DFT results

[optPBE-vdW] Hf2BiNaO6 (C2/m), neutral oxygen vacancy (VO) (3-fold site), supercell size: 30 atoms, reference: pure elements (remark: doubtful: it includes the strain energy of another functional's geometry): defect formation energy = 4.56 eV
[r²SCAN+SOC] NbHfLaN3 (P21/m), neutral niobium vacancy (VNb), supercell size: 24 atoms, reference: pure elements (remark: doubtful: it includes the strain energy of another functional's geometry): defect formation energy = 2.80 eV
[rMS-RPBEl] Sc5Sb4Bi (Immm), neutral native scandium interstitial (Sc_{i}), supercell size: 30 atoms, reference: pure elements (remark: doubtful: it includes the strain energy of another functional's geometry): defect formation energy = 2.87 eV
[GGA-PBEsol] Co5Se8 (I-4m2), neutral selenium vacancy (VSe) (3-fold site), Co-rich case, periodic cell with 26 atoms: defect formation energy = 1.42 eV
[GGA-PBEsol] PtPd2Te3Se3 (P3m1), neutral Te-on-Pt antisite, 36-atom cell, from the pure elements: defect formation energy = 1.61 eV
[r²SCAN] Na2KPO3S (Cm), neutral sulfur antisite on the phosphorus site (SP), supercell size: 32 atoms, reference: pure elements: defect formation energy = 5.03 eV
[MACE-MPA-0 (machine-learned potential)] Ti3CuZn2 (P4/mmm), neutral Ti vacancy (next to 4 Cu, 4 Ti and 4 Zn), 24-atom cell, from the pure elements: defect formation energy = 1.95 eV
[GGA-PBEsol] Au8Ag3Ga2 (Cmmm), neutral Ag-on-Au antisite (9-fold site), 26-atom cell, from the pure elements: defect formation energy = 0.22 eV
[r²SCAN] ScAu4 (C2/m), neutral Sc vacancy, 30-atom cell, Sc-rich: defect formation energy = 3.67 eV
[r²SCAN] Al3In3P4Sb2 (P1), neutral interstitial oxygen (O_{i}), supercell size: 24 atoms, reference: pure elements: defect formation energy = -1.82 eV
[PBEsol+D3(BJ)] ordered Hg0.5Zn0.5Te (P1), neutral tellurium vacancy (VTe) (site 6 of 6), supercell size: 24 atoms, reference: pure elements (remark: doubtful: it includes the strain energy of another functional's geometry): defect formation energy = 2.55 eV
[MACE-MPA-0 (machine-learned potential)] Al2TiSr3O9 (P-3m1), neutral aluminum vacancy (VAl), supercell size: 45 atoms, reference: pure elements: defect formation energy = 11.38 eV
[MACE-MPA-0 (machine-learned potential)] ordered Sn0.0625Si0.4375Ge0.5 (Pmm2), neutral silicon vacancy (VSi) (site 1 of 5), supercell size: 32 atoms, reference: pure elements: defect formation energy = 0.85 eV
[AM05] ordered HgS0.5Se0.5 (I-42d), neutral sulfur vacancy (VS), supercell size: 32 atoms, reference: pure elements (remark: doubtful: it includes the strain energy of another functional's geometry): defect formation energy = 3.48 eV
[r²SCAN] Pt3Ti2Hf3 (P63/mcm), neutral native hafnium interstitial (Hf_{i}), supercell size: 32 atoms, reference: pure elements: defect formation energy = 3.73 eV
[TM] TiPd7 (Fm-3m), neutral Ti-on-Pd antisite (next to 10 Pd and 2 Ti), 32-atom cell, Ti-rich (remark: doubtful: it includes the strain energy of another functional's geometry): defect formation energy = -1.91 eV
[GGA-PBEsol] Ga6PAs4Sb (Cm), neutral arsenic vacancy (VAs) (site 4 of 4), supercell size: 36 atoms, reference: pure elements: defect formation energy = 2.67 eV
[HSE] Ca2TaPt3Ge4 (P-4m2), neutral Pt vacancy (5-fold site), 30-atom cell, from the pure elements (remark: doubtful: it includes the strain energy of another functional's geometry): defect formation energy = 2.04 eV
[PET-OMAD-S (machine-learned potential)] InSc4Y2N7 (Imm2), neutral indium antisite on the yttrium site (InY) (site 2 of 2), supercell size: 28 atoms, reference: pure elements: defect formation energy = 3.97 eV
[vdW-DF2] BaIrGaO6 (P312), neutral H interstitial, 27-atom cell, from the pure elements (remark: doubtful: it includes the strain energy of another functional's geometry): defect formation energy = -1.18 eV
[MACE-MPA-0 (machine-learned potential)] SnSrO3 (C2221), neutral native oxygen interstitial (O_{i}), supercell size: 40 atoms, reference: pure elements: defect formation energy = 0.08 eV
[AM05] PtRhY (Imma), neutral yttrium antisite on the platinum site (YPt), supercell size: 36 atoms, reference: pure elements (remark: doubtful: it includes the strain energy of another functional's geometry): defect formation energy = 1.60 eV
[PET-OMAD-S (machine-learned potential)] La8As5S3 (R-3m), neutral arsenic vacancy (VAs) (site 2 of 3), supercell size: 32 atoms, reference: pure elements: defect formation energy = 2.76 eV
[r²SCAN] Ga2AgAu7Sb2 (I4/mmm), neutral gold vacancy (VAu) (10-fold site), supercell size: 24 atoms, reference: pure elements: defect formation energy = 0.64 eV